First-principles data

The (10-10) surface of Fe3Al2Ge (space group P63/mmc) (thickness t = 4.2 Å) was studied in PBEsol+DMFT, where its maximum dynamically screened moment of a d shell in the paramagnetic state equals 2.050 μB and its largest instantaneous d-electron local moment equals 2.416 μB.

Within PBEsol+DMFT, RuInI6 (space group C2) is found to have a maximum dynamically screened moment of a d shell in the paramagnetic state of 0.839 μB and a largest instantaneous d-electron local moment of 1.522 μB.

ScNi2AsO6 (space group R3) was studied in PBEsol+DMFT, where its maximum dynamically screened moment of a d shell in the paramagnetic state equals 1.869 μB and its largest instantaneous d-electron local moment equals 1.912 μB.

A neutral Mn-on-Ca antisite in Ca2MnSbO6 (space group C2/m) (40-atom cell) was studied in PBEsol+DMFT (remark: not the ground state), where its maximum dynamically screened moment of a d shell in the paramagnetic state equals 4.878 μB and its largest instantaneous d-electron local moment equals 4.890 μB.

PtRh4Ni3 (space group Pmm2) was studied in PBEsol+DMFT, where its maximum dynamically screened moment of a d shell in the paramagnetic state equals 0.296 μB, its largest instantaneous d-electron local moment equals 1.305 μB and its effective mass enhancement equals 1.560.

The (0001) surface of MgNi3 (space group P63/mmc) (thickness t = 8.2 Å) was studied in PBEsol+DMFT, where its maximum dynamically screened moment of a d shell in the paramagnetic state equals 0.340 μB, its largest instantaneous d-electron local moment equals 0.976 μB and its effective mass enhancement equals 2.345.

Within PBEsol+DMFT, Mn2Au3Al (space group P4mm) is found to have a maximum dynamically screened moment of a d shell in the paramagnetic state of 3.856 μB and a largest instantaneous d-electron local moment of 3.940 μB.

Zn substituting for Pt in Fe4Pt (space group I4/m) (1 in 5) was studied in PBEsol+DMFT, where its maximum dynamically screened moment of a d shell in the paramagnetic state equals 2.249 μB and its largest instantaneous d-electron local moment equals 2.600 μB.

Al incorporated on the Cr sublattice (Al(Cr)) in 2H-chromium disulfide (site fraction 1/8) was studied in PBEsol+DMFT, where its maximum dynamically screened moment of a d shell in the paramagnetic state equals 1.089 μB and its largest instantaneous d-electron local moment equals 2.170 μB.

Within PBEsol+DMFT, a neutral Fe-on-Ga antisite (site 2 of 3) in YFe6Ga6 (space group Immm) (26-atom cell) is found to have a maximum dynamically screened moment of a d shell in the paramagnetic state of 1.918 μB and a largest instantaneous d-electron local moment of 2.455 μB.

K2NiF4-type distrontium ruthenate was studied in PBEsol+DMFT, where its maximum dynamically screened moment of a d shell in the paramagnetic state equals 0.832 μB and its largest instantaneous d-electron local moment equals 1.729 μB.

A neutral Co monovacancy (V(Co)) in CaCoMnGe2 (space group I-4m2) (supercell size: 25 atoms) was studied in PBEsol+DMFT, where its maximum dynamically screened moment of a d shell in the paramagnetic state equals 2.792 μB and its largest instantaneous d-electron local moment equals 3.135 μB.

Within PBEsol+DMFT, Mo incorporated on the W sublattice (Mo(W)) in ZrWCoSi2 (space group I-4m2) (site fraction 1/5) is found to have a maximum dynamically screened moment of a d shell in the paramagnetic state of 0.563 μB and a largest instantaneous d-electron local moment of 1.717 μB.

Co substituting for Ti in TiIrSi (space group Pnma) (1 in 8) was studied in PBEsol+DMFT, where its maximum dynamically screened moment of a d shell in the paramagnetic state equals 0.653 μB and its largest instantaneous d-electron local moment equals 1.604 μB.

Within PBEsol+DMFT, Zn incorporated on the Fe sublattice (Zn(Fe)) in Nb6FeSn (space group Pm-3) (site fraction 1/4) is found to have a maximum dynamically screened moment of a d shell in the paramagnetic state of 0.708 μB and a largest instantaneous d-electron local moment of 2.041 μB.

Within PBEsol+DMFT, the (110) surface of Hf2RhAu3 (space group P4mm) (thickness t = 4.9 Å) is found to have a maximum dynamically screened moment of a d shell in the paramagnetic state of 0.014 μB, a largest instantaneous d-electron local moment of 1.190 μB and an effective mass enhancement of 1.013.

Fe incorporated on the Pt sublattice (Fe(Pt)) (site 3 of 3) in NbV4Pt5 (space group P4/mmm) (doped with 20% iron) was studied in PBEsol+DMFT, where its maximum dynamically screened moment of a d shell in the paramagnetic state equals 0.437 μB and its largest instantaneous d-electron local moment equals 1.958 μB.

Ti3Pd2Al2 (space group R-3m) was studied in PBEsol+DMFT, where its maximum dynamically screened moment of a d shell in the paramagnetic state equals 0.674 μB and its largest instantaneous d-electron local moment equals 1.751 μB.

Al substituting for Fe in GdFe2 (space group Fd-3m) (1 in 16) was studied in PBEsol+DMFT, where its maximum dynamically screened moment of a d shell in the paramagnetic state equals 1.253 μB and its largest instantaneous d-electron local moment equals 2.133 μB.

The (110) surface of V3W3N4 (space group P4mm) (thickness t = 4.1 Å) was studied in PBEsol+DMFT, where its maximum dynamically screened moment of a d shell in the paramagnetic state equals 0.209 μB, its largest instantaneous d-electron local moment equals 1.761 μB and its effective mass enhancement equals 1.206.

Cr2FeAl (space group F-43m) was studied in PBEsol+DMFT, where its maximum dynamically screened moment of a d shell in the paramagnetic state equals 0.656 μB and its largest instantaneous d-electron local moment equals 2.085 μB.

Within PBEsol+DMFT, VHf2Se6 (space group P-31m) is found to have a maximum dynamically screened moment of a d shell in the paramagnetic state of 1.366 μB, a largest instantaneous d-electron local moment of 2.104 μB and an effective mass enhancement of 2.192.

Within PBEsol+DMFT, a (110) film of Fe4PtNi (about 8 Å thick (on the ordered crystal's own axes), with Cu for the outermost Fe) is found to have a maximum dynamically screened moment of a d shell in the paramagnetic state of 2.441 μB and a largest instantaneous d-electron local moment of 2.703 μB.

Within PBEsol+DMFT, Mo2GaC MAX phase (space group P63/mmc) is found to have a maximum dynamically screened moment of a d shell in the paramagnetic state of 0.096 μB, a largest instantaneous d-electron local moment of 1.748 μB and an effective mass enhancement of 1.098.

Within PBEsol+DMFT, Fe4CoNi3B4 (space group Amm2) is found to have a maximum dynamically screened moment of a d shell in the paramagnetic state of 1.095 μB, a largest instantaneous d-electron local moment of 1.999 μB and an effective mass enhancement of 2.267.

orthorhombic Cu2MnGeSe4 was studied in PBEsol+DMFT, where its maximum dynamically screened moment of a d shell in the paramagnetic state equals 4.793 μB and its largest instantaneous d-electron local moment equals 4.816 μB.

P substituting for O (site 7 of 8) in LaCuW2O8 (space group P-1) (1 in 16) was studied in PBEsol+DMFT, where its maximum dynamically screened moment of a d shell in the paramagnetic state equals 0.026 μB and its largest instantaneous d-electron local moment equals 0.309 μB.

Within PBEsol+DMFT, Sc3AgRh2Ge3 (space group Amm2) is found to have a maximum dynamically screened moment of a d shell in the paramagnetic state of 0.054 μB, a largest instantaneous d-electron local moment of 1.191 μB and an effective mass enhancement of 1.043.

Within PBEsol+DMFT, the (11-20) surface of VZrCN (space group R-3m) (thickness t = 6.2 Å) is found to have a maximum dynamically screened moment of a d shell in the paramagnetic state of 0.264 μB, a largest instantaneous d-electron local moment of 1.780 μB and an effective mass enhancement of 1.205.

L21 Co2FeSi was studied in PBEsol+DMFT, where its maximum dynamically screened moment of a d shell in the paramagnetic state equals 2.519 μB and its largest instantaneous d-electron local moment equals 2.723 μB.

VB3 (space group C2/m) was studied in PBEsol+DMFT, where its maximum dynamically screened moment of a d shell in the paramagnetic state equals 0.027 μB, its largest instantaneous d-electron local moment equals 1.740 μB and its effective mass enhancement equals 1.124.

Within PBEsol+DMFT, a neutral native O interstitial (O(i)) in magnesium chromate (space group C2/m) (supercell size: 24 atoms) is found to have a maximum dynamically screened moment of a d shell in the paramagnetic state of 0.066 μB and a largest instantaneous d-electron local moment of 1.680 μB.